DFT results

With RPA, on RPBE's structures, we obtain for the (001) surface of TiNb4Mo3 in Pmmm (sites: 2) an adsorption energy of CO in the random phase approximation of -2.75 eV. With r2SCAN+rVV10, we obtain for barium ruthenium oxide (Ba3RuO6) in P21/c a magnetization M of 0.00 Bohr magnetons per atom. With HSE06, we obtain for erbium tungsten nitride (ErWN2) in Pnma (remark: 4f levels left out) a theoretical bandgap of 0.00 eV. Calculations on intermetallic ZrAuGa in P-6m2 with r2SCAN yield an E_ads(F) from r2SCAN of -3.05 eV. Calculations on a (10-10)-oriented surface of aluminum zirconium nitride (AlZr3N2) in P63/mmc with r2SCAN+rVV10 yield a work function φ of 3.37 eV. Calculations on TiNb2O6 in P321 with r2SCAN yield a maximum local moment m_max of 0.57 μB, a saturation magnetic polarisation J_s of 0.23 T and a min(E_non-FM) − E_FM of 38 meV per magnetic atom. Calculations on LiYI4 in P2/c with r2SCAN+U, at the ground state's structure yield an estimated depth of the Ce³⁺ 5d level below the conduction band edge of 0.81 eV. Calculations on the intermetallic HgCd2 (100) surface in I4/mmm with r2SCAN+rVV10 yield a surface energy of 0.70 J m-2. Calculations on double perovskite Ca2InOsO6 with r2SCAN yield an E_f of -2.25 eV/atom. Calculations on Ba24Pt3HfTi20O72 in P3m1 with HSE06 yield a theoretical band gap with SOC of 3.36 eV. Calculations on HgCd4Te5 in R3m with r2SCAN+rVV10 yield an E_f of -0.45 eV/atom. Calculations on an interstitial Cl atom (Cl_i) in calcium magnesium oxide (Ca3MgO4) in Cmmm with r2SCAN, against HSE06's band edges yield a donor transition level below the conduction band minimum of 2.84 eV, an acceptor ionization energy ΔE_A from the valence band edge of 2.77 eV and an ionisation energy of the defect's deepest level with respect to the closer band edge of 2.77 eV. With r2SCAN+rVV10, we obtain for a (42-1)-oriented surface of strontium manganese tin oxide (Sr2MnSn2O8) in C2/m a surface energy of 1.16 J m-2. With r2SCAN, we obtain for the intermetallic Ta5W (100) surface in C2/m a surface energy of 2.72 J m-2. Calculations on La3N2Cl3 in Cmcm with r2SCAN+rVV10 yield a volume per atom of 22.3 A^3/atom. Calculations on the (201) surface of BaIrAs in P213 with r2SCAN+rVV10 yield a surface energy of 1.06 J m-2. With RPBE, we obtain for the (111) surface of L12 La3In in Pm-3m an O adsorption energy (RPBE) of -2.91 eV, a CO adsorption energy using the revised PBE functional of Hammer, Hansen and Nørskov of -1.62 eV and a relative adsorption energy E_ad(O) − E_ad(CO) at the RPBE level of -1.29 eV. Calculations on Sr2P2Se6 in P21/c with an optimally tuned hybrid (PBE-based, with a spin-orbit correction) yield a theoretical difference between the minimum direct gap and the fundamental gap with the optimally tuned hybrid functional of 0.00 eV. Calculations on Bi3O3S in R-3 with HSE06 with spin-orbit coupling yield a theoretical bandgap of 0.00 eV. With r2SCANh, we obtain for CaCu2S2 in P-3m1 a theoretical minimum direct band gap of 2.34 eV, a calculated density of 4.48 g cm⁻³ and an energy relative to the most stable decomposition products of -2 meV per atom. With PBEsol, we obtain for intermetallic YGa in Cmcm a bulk modulus B_0 of 73 GPa. Calculations on the intermetallic ScFe6Sn6 (0001) surface in P6/mmm with r2SCAN yield a r2SCAN molecular adsorption energy of CO2 of -0.08 eV. Calculations on a (20-21)-oriented surface of scandium cobalt silicide (ScCo3Si2) in P6/mmm (non-spin-polarized) with r2SCAN yield a work function φ of 4.50 eV. Calculations on the (110) surface of CaYAlO4 in I4mm with HSE06, with the vacuum from r2SCAN+rVV10 yield an E_vac − E_VBM (HSE06) of 7.31 eV and an EA (HSE06) of 2.18 eV.